First-principles data

Calculations on GeVCSn (R3m, rhombohedral) (under 4 GPa) with rev-vdW-DF2 yield a dilatation ΔV/V of -5.478 %.

With LDA, we obtain for MgIn2GeO6 (P-6m2) (at 2 GPa) a dilatation ΔV/V of -1.132 %.

With PBEsol, we obtain for hcp scandium (P63/mmc, hexagonal) (under 3 GPa) a dilatation ΔV/V of -4.719 %.

With PBE+D3(BJ), we obtain for In2SeS (P3m1, trigonal) (under 1.5 GPa) a dilatation ΔV/V of -4.491 %.

With rVV10, we obtain for MnNBr (P-6m2, hexagonal) (under 3 GPa) (remark: not the ground state) a dilatation ΔV/V of -6.850 %.

With r2SCAN, we obtain for CeIr5 (P6/mmm, hexagonal) (under 5 GPa) a dilatation ΔV/V of -1.857 %.

Calculations on MoReS4 (P-3m1) (at 4 GPa) with PBE+D3(BJ) yield a dilatation ΔV/V of -5.909 %.

Calculations on Ca2NbSnO6 (I4/m, tetragonal) (under 5 GPa) with r2SCAN yield a dilatation ΔV/V of -3.071 %.